Compound & Symmetry & Theory & Calculated E$_{gap}$ [eV] \\
\hline
rhombohedral Ba$_{2}$CuO$_{2}$Cl & R-3m, #166 & hybrid DFT (HSE06) & 3.88 \\
monoclinic Li$_{2}$PbZn$_{3}$Cl$_{12}$ & P2$_{1}$/c, #14 & hybrid DFT (HSE06) & 2.35 \\